Computed values

Within RPBE//r²SCAN+rVV10, hexagonal La2O3(0001) + 7.5 HBr/nm² (adsorbed on the bare surface) (1.20 nm^2 surface supercell) (remark: a rebuilt layer, which a real surface needn't reach) is found to have a change in vacuum level on surface modification, aligned to the potential in the slab interior of 1.18 eV.

Within optB88-vdW//rev-vdW-DF2, Cu(hfac)2 adsorbed on Al/Cu-terminated η2-CuAl(001) (axes b < c < a) (hfac: hexafluoroacetylacetonate) (remark: the same calculation in rev-vdW-DF2 missed its lab check on binding energies) is found to have an adsorption Gibbs free energy ΔG_ads(T, p) at T = 200 °C and p = 10 Pa, harmonic approximation of -4.21 eV, an adsorption Gibbs free energy ΔG_ads(T, p) at T = 300 °C and p = 10 Pa, harmonic approximation of -3.90 eV and an adsorption Gibbs free energy ΔG_ads(T, p) at T = 400 °C and p = 10 Pa, harmonic approximation of -3.59 eV.

Within harmonic transition-state theory on RPBE//rev-vdW-DF2, the reaction Rh(CH2CHCH2)(CO)2* → Rh(CH2CHCH)(CO)2* + H* on Si-terminated MnP-type RhSi(011) (axes b < a < c) precovered with 20.2 Rh per nm² (1.58 nm² cell) (remark: the barrier may be too high, as the path starts above the reactants' lowest state; may be too fast, as any rise to the separated fragments isn't counted) is found to have a base-10 logarithm of the reactive sticking coefficient at 300 °C of 0.0.

Within HSE06-D3(BJ)//r²SCAN+rVV10, the etch step (*O)SiF3 + Cl2(g) → *OCl + SiClF3(g) (Cl2 breaking the last Si-O back bond; once the site has reacted with 2 HF) on amorphous SiO2 surface with an F coverage of 4.1 nm⁻² (starting geometry around one Si atom: Si-F bonds of 1.56, 1.57 and 1.57 Å, Si-O bond of 1.60 Å, in a cell of 1.45 nm²) (remark: not checked against measurements; one patch of a glass that a learned potential made; one site of one small amorphous model; the surface is metastable, as it has a lower form) is found to have a binding energy of the reactant on the surface before reaction (negative if bound) of -0.22 eV, a reaction energy ΔE = E(separated products) − E(separated reactants) of 1.81 eV, an energy of reaction at the most favorable site found, from isolated reactants to desorbed products of 1.44 eV and a final-state energy before desorption, relative to the separated reactants of 1.51 eV.

Within HSE06 (relaxed in HSE06), H interstitial in 1:1:1 (In:Sn:Zn) amorphous In-Sn-Zn oxide (per-site values, averaged) (remark: a learned potential made the glass; probably too shallow; leaves out levels buried in the valence band, so may be too shallow) is found to have an occupied Kohn-Sham level of H relative to the CBM, charge state -1 of -1.70 eV.

One impact of a neutral 25 eV Cl atom on reconstructed bare β-Si3N4(0001) (incident along the normal, aimed at a point 0.1 Å from the highest Si atom, on a line that passes 0.10 Å from Si 0.6 Å below the top and 1.66 Å from N at the top, slab at 0 K, at the moment of the greatest force on the projectile) was studied in r²SCAN+rVV10 on r²SCAN geometries (remark: not checked against measurements; one trajectory, not a mean), where its PE vs. resting slab + distant projectile equals 13.79 eV.

Within r2SCAN, an O atom (bonded to 4 Ga; 3.28 Å from the defect) at interstitial H (charge -1; as H on metal; nearest metals Ga at 1.9 Å, In at 1.9 Å, Ga at 3.0 Å, Ga at 3.2 Å and Ga at 3.5 Å) in amorphous oxide of In and Ga in the atomic ratio 1:5 (remark: such values missed their lab check; a learned potential made the glass; usually not the lowest form at this charge; the sign means little, as η is near 1) is found to have a ¹⁷O quadrupole coupling C_Q (eQV_zz/h) of 3.26 MHz and an EFG asymmetry parameter η of 0.97.

Within ωB97M-V/SMD//B3LYP-D4, the cleavage of the Si-N bond in Si(NH2)(OH)2-N(SiH3)2 (Si3N4 cluster model) by aqueous HF in the presence of HCl (explicit solvation by 3 extra waters, 1 molar etchant in preassociated form, associative channel) (remark: this method missed its lab check; the change with temperature is unreliable; probably overstates the barrier, as another protonated group would leave first; ωB97M-V's Si-N barriers are far below those from measured etch rates) is found to have a Δ‡G at 80 °C (greatest increase from the reactants or any preceding local minimum) of 23.6 kJ mol⁻¹ and a decadic logarithm of the Eyring–Polanyi rate per bond in s⁻¹ at 80 °C with the pre-formed etchant complex at 1 mol dm⁻³ of 9.4.

Within HSE06-D3(BJ)//r²SCAN+rVV10 with a ωB97M-V cluster correction, the etch step (*Ge)(*GeF)2GeF + HCl(g) → (*Ge)(*GeF)GeClF + *GeHF (HCl breaking the Ge-Ge chain bond) on F/Ge(110) at a coverage of one F on every top-layer Ge atom (supercell cross-section 1.36 nm²) (remark: r2SCAN+rVV10 missed its lab check on barriers) is found to have an activation energy E_a with respect to the adsorbed reactant state of 2.19 eV, an energy of the transition state with respect to the infinitely separated reactants of 1.89 eV, a reverse activation energy of 1.41 eV and a largest energy rise from any state to a later one on the reaction profile (overall barrier) of 2.19 eV.

Within r2SCAN, interstitial H near the Si3N4/Si(111) interface (1.3 Å into the amorphous Si3N4 from interface 2, bonded to 1 N at charge +1, bonded to 1 N at charge -1, Fermi level at the VBM of Si, against H2 molecules) (remark: one site in one model; not checked against measurements) is found to have a defect formation energy in charge state +1 of 0.00 eV.

A C atom (in C5H16NSi2; bonded to 3 H and Si; one of 5 alike) of reacted SiMe3(NHSiMe3) (split into C5H16NSi2 (on Al and N) and CH3 (on Al)) on bare (10-10) face of AlN (surface coverage 0.59 nm⁻²) was studied in HSE06 ΔSCF on r²SCAN+rVV10 geometries (remark: not checked against measurements; other products may be lower), where its core-level C 1s binding-energy shift (relative to C bonded to 3 H and Si in gaseous SiMe3(NHSiMe3)) equals -0.46 eV.

Pt migration by the interstitial mechanism in α-quartz GeO2 [P3121] (path: the lowest for long-range travel along one line, charge +2) was studied in HSE06 (remark: not checked against measurements), where its migration energy equals 0.99 eV.

CH3N(CH)CH3 on Al-terminated D0₂₃-ZrAl3(110) was studied in RPBE//rev-vdW-DF2 (remark: the same calculation in rev-vdW-DF2 missed its lab check), where its energy of formation from CH4(g), NH3(g) and H2(g) equals 4.07 eV.

Within r²SCAN+rVV10, a C atom (bonded to 3 H and O) of intact adsorbed MeOH on F-terminated amorphous HfO2 (6.7 F nm⁻²) (surface coverage 0.84 nm⁻²) (remark: one small patch, and a learned potential made the glass; the surface is metastable, as it has a lower form; a bond of the surface opens) is found to have an internuclear distance of the carbon-hydrogen bond of 1.09 angstrom, an internuclear distance of the carbon-oxygen bond of 1.44 angstrom and a height z (z = 0 at the top heavy atom of the adsorbate-free surface) of 0.5 angstrom.

A Zn atom (bonded to 3 O at 1.84 to 1.97 Å) in amorphous oxide of In and Zn in the atomic ratio 1:5 (quenched structure 6, no defects) was studied in LAK on r²SCAN geometries (remark: such values missed their lab check; a learned potential made the glass), where its ⁶⁷Zn quadrupole coupling constant (C_Q) equals 52.3 MHz.

Within HSE06, a Ge dangling bond (backed by two Si and one Ge) with N in place of the Ge near the interface of SiO2 on relaxed Si0.25Ge0.75(001) (distance from interface 1 into the Si0.25Ge0.75: 1.4 Å) (remark: one site in one model; shallow levels aren't counted) is found to have a stable charge from the valence band maximum to the conduction band minimum of Si0.25Ge0.75 of 0.00 e.

An ordered monolayer of the amine C8H19N (R-NH2 → RNH2*, R = octyl) on (111) face of bare aluminum (areal density 3.63 nm⁻², 1-molecule supercell) was studied in r²SCAN+rVV10 on rev-vdW-DF2 geometries (remark: not checked against measurements), where its bare-substrate work function equals 4.17 eV.

Within LC-ωPBE-D3(BJ)/SMD//B3LYP-D4, the aqueous cleavage of the Si-O bond of Si(OH)3-OGa(OH)2(H2O) (a cluster model of a silicate of Ga) by water (helped by H3PO4) (3 further explicit waters, etchant at 1 mol/L, associative path) (remark: this method missed its lab check; includes the metal's uptake of water; the metal may hold too few waters; forms with a further bridge, which can be much lower, were left out) is found to have a Gibbs free energy of the first transition state (Si-O bond formation and 2 H transfers) relative to the separated reactants at 25 °C of 48.4 kJ mol⁻¹, a G_rel of the intermediate (adduct, 25 °C, separated reactants as reference) of 25.9 kJ mol⁻¹ and a Gibbs free energy change ΔG on going from the separated reactants to the second TS (Si–O scission) at 25 °C of 38.7 kJ mol⁻¹.

Gold replacing gallium in ordered Ga0.125Al0.875N [Cm] (alloy with an ordered atomic arrangement) was studied in DD-RSH-CAM, where its zero-phonon transition energy for hole capture by the q = -2 defect equals 3.13 eV, its lattice reorganization energy λ (h⁺ capture, initial q = -2) equals 0.55 eV, its mean phonon energy E_ph for capture of a hole by the -2 charge state equals 78 meV, its lower-bound Huang-Rhys factor for capture of a hole by the defect with charge -2 equals 7.0, its crossing-point barrier for nonradiative multiphonon hole capture by the center in charge state -2 equals 3.03 eV and its E_em (radiative h⁺ capture, initial charge -2) equals 2.58 eV.

Within r²SCAN+rVV10, a free-standing (100) film of 6 cation layers cut from polar orthorhombic (Pca21) ZrO2 (polar axis c, 1×2 cell, bare, doped with 2 Nd for Zr and 1 O vacancy per 51 Å² cell, dopants in the middle layers) (remark: not checked against measurements; the doped film is only metastable) is found to have a mean effective co-ordination number of neodymium of 7.25, an average nearest-neighbor bond length of Nd of 2.393 angstrom, a mean Nd Bader charge of 2.16 e, a shortest interatomic distance d(Nd–Nd) of 5.08 angstrom, a smallest separation between neodymium and a vacant oxygen site of 2.00 angstrom and a mean change in the vectors of bonds distant from the dopant sites of 0.10 angstrom.

Within r²SCAN+rVV10 on rev-vdW-DF2 geometries, an ordered monolayer of the thiol C8H18S (R-SH → RS* + ½ H2, R = octyl) on (10-10) face of bare ruthenium (areal density 3.49 nm⁻², 2-molecule supercell) (remark: this kind of calculation missed its lab check; such changes were mostly too negative) is found to have a WF shift vs. uncoated substrate of -0.84 eV.

Within r2SCAN, an O atom (bonded to 2 In and 2 Zn; to 3 In and 1 Zn without the defect; 2.24 Å from the defect) at interstitial H (charge -1; as H on metal; nearest metals Zn at 1.7 Å, In at 1.8 Å, In at 2.8 Å, In at 2.8 Å and Ga at 3.4 Å) in amorphous In-Ga-Zn-O (In:Ga:Zn = 3:1:2) (remark: not checked against measurements; a learned potential made the glass; usually not the lowest form at this charge; without the cell's charged background, about 0.2 eV higher per unit of positive charge; with the core hole its sign may differ) is found to have an O 1s XPS binding energy shift (initial-state approximation) referenced to the mean of all O sites in the defect-free film of -0.13 eV and an initial-state O 1s core-level binding energy shift relative to the same atom in the defect-free structure of -0.29 eV.

Yttrium diffusion by exchange with a vacancy in niobium(IV) carbide [Fm-3m] (Nb-site substitutional–vacancy pair, vacancy also on the Nb site) was studied in r2SCAN, where its QTAIM charge of Y in the ground-state configuration equals 1.73 e, its magnetic moment of Y in the lowest-energy state equals 0 μB, its relaxation volume in the lowest-energy state equals 4.0 Å3 and its shortest Y-C distance in the lowest-energy state equals 2.34 angstrom.

An oxygen-site vacancy adjacent to silver replacing zinc in B4 zinc(II) oxide (charge +2, spin 1/2, about Cs symmetry, nucleus: Zn with 4 O at 1.96 to 2.01 Å, 3.28 Å from the atom with the most spin, mean of 2 alike) was studied in PBEsol on HSE06 geometries (remark: the isotropic part lacks core polarization), where its isotropic hyperfine coupling constant of ⁶⁷Zn equals -3.65 MHz and its b(⁶⁷Zn) (hyperfine convention A∥ = a + 2b) equals -0.84 MHz.